Computed values

With PET-MAD-S 1.6 (machine-learned potential), we obtain for tetragonal Cu5Al4 (I4/mmm) (remark: without LO-TO splitting) a highest Γ-point phonon frequency of 324 cm^-1.
With optB88-vdW, we obtain for a neutral Ta-on-Ti antisite in ZrTiTa2N4 (Pmm2) (32-atom cell) an electronic DOS in a window of about ±0.4 eV centered on the Fermi energy of 0.359 states/eV per atom.
With hybrid DFT (HSE06), we obtain for triclinic Zn2InMg (P-1) a mean atomic volume of 19.5 Å³/atom.
Calculations on a neutral O vacancy (site 1 of 4) in Pb2HfTiO6 (Cm) (30-atom cell, from the pure elements) with BLYP (remark: doubtful: it includes the strain energy of another functional's geometry) yield an energy of formation of 4.66 eV.